According to r2SCAN+rVV10, a Mn_i center in h-boron nitride (remark: a lower state may be missing) has a Mn site-projected magnetic moment inside the PAW augmentation sphere, defect charge 0 of 3.07 μB and a Mn site-projected magnetic moment inside the PAW augmentation sphere, defect charge -1 of 2.56 μB.

At the r²SCAN level, a Mn_Zr center in t-zirconia shows a Mn site-projected magnetic moment inside the PAW augmentation sphere, defect charge +2 of 1.02 μB, a Mn site-projected magnetic moment inside the PAW augmentation sphere, defect charge +1 of 1.82 μB, a Mn site-projected magnetic moment inside the PAW augmentation sphere, defect charge 0 of 2.90 μB, a Mn site-projected magnetic moment inside the PAW augmentation sphere, defect charge -1 of 3.73 μB and a Mn site-projected magnetic moment inside the PAW augmentation sphere, defect charge -2 of 4.52 μB.